Calculated properties

formula & space group & theory & result & experimental value \\
\hline
orthorhombic AgFeOF2 & Imma, #74 & r2SCAN meta-GGA & D_calc 6.10 g cm⁻³; energy above the convex hull of competing phases 43 meV/atom; cohesive energy (E_coh) 4.12 eV atom⁻¹ & - \\
orthorhombic VMnSi4 & Cmmm, #65 & r2SCAN meta-GGA & D_calc 5.11 g cm⁻³; energy above the convex hull of competing phases 28 meV/atom; cohesive energy (E_coh) 4.74 eV atom⁻¹; Fermi-level density of states 0.13 per eV per atom & - \\
Cr3O4 & Immm & r2SCAN meta-GGA & D_calc 5.09 g cm⁻³; energy above the convex hull of competing phases 236 meV/atom; cohesive energy (E_coh) 5.20 eV atom⁻¹; Fermi-level density of states 0.58 per eV per atom & - \\
MnCrF3 & Pm-3m & r2SCAN+U & D_calc 3.85 g cm⁻³; energy above the convex hull of competing phases 473 meV/atom; Fermi-level density of states 0.11 per eV per atom & - \\
orthorhombic K2Cu3InS4 & C222, #21 & DFT (PBE) & D_calc 3.96 g cm⁻³; energy above the convex hull of competing phases 93 meV/atom; cohesive energy (E_coh) 3.29 eV atom⁻¹ & - \\
LiCrF4 & P2/c & DFT (PBE) & D_calc 3.35 g cm⁻³; energy above the convex hull of competing phases 16 meV/atom & - \\
monoclinic Na2Pb4V2O9 & C2, #5 & r2SCAN+U & D_calc 6.20 g cm⁻³; energy above the convex hull of competing phases 160 meV/atom & - \\
trigonal CsLiBe2As2 & P-3m1, #164 & r2SCAN+rVV10 & D_calc 4.19 g cm⁻³; cohesive energy (E_coh) 3.23 eV atom⁻¹ & - \\
monoclinic ZrCo2Be2 & C2/m, #12 & r2SCAN meta-GGA & D_calc 6.31 g cm⁻³; cohesive energy (E_coh) 4.71 eV atom⁻¹; Fermi-level density of states 0.384 per eV per atom & - \\
tetragonal ZrOs2Si2 & I4/mmm, #139 & r2SCAN meta-GGA & D_calc 11.13 g cm⁻³; cohesive energy (E_coh) 6.88 eV atom⁻¹; Fermi-level density of states 0.36 per eV per atom & - \\
tetragonal MnNiAl2 & I4/mmm, #139 & r2SCAN meta-GGA & D_calc 5.46 g cm⁻³; energy above the convex hull of competing phases 82 meV/atom; cohesive energy (E_coh) 4.18 eV atom⁻¹; Fermi-level density of states 0.56 per eV per atom & - \\
hexagonal CaAgP & P-62m, #189 & DFT (PBE) & D_calc 4.92 g cm⁻³; energy above the convex hull of competing phases -37 meV/atom; cohesive energy (E_coh) 3.42 eV atom⁻¹; Fermi-level density of states 0.00 per eV per atom & - \\
CuMnGaO4 & C2/c & r2SCAN meta-GGA & D_calc 5.64 g cm⁻³; energy above the convex hull of competing phases 47 meV/atom; cohesive energy (E_coh) 4.72 eV atom⁻¹ & - \\
orthorhombic TaPt3 & Pmmn, #59 & DFT (PBE) & D_calc 19.98 g cm⁻³; energy above the convex hull of competing phases -94 meV/atom; cohesive energy (E_coh) 6.91 eV atom⁻¹; Fermi-level density of states 0.57 per eV per atom & - \\
monoclinic CaCrF5 & C2/c, #15 & r2SCAN+U & D_calc 3.14 g cm⁻³; energy above the convex hull of competing phases 7 meV/atom & - \\
monoclinic tungsten(IV) sulfide (WS2) & Pm, #6 & DFT (PBE) & D_calc 6.14 g cm⁻³; energy above the convex hull of competing phases 137 meV/atom; cohesive energy (E_coh) 5.53 eV atom⁻¹; Fermi-level density of states 0.19 per eV per atom & WS2 (P63/mmc): cohesive energy 5.78 eV per atom; WS2 (tungstenite, hexagonal, P63/mmc): density 7.733 g/cm³ (299 K, X-ray cell volume) \\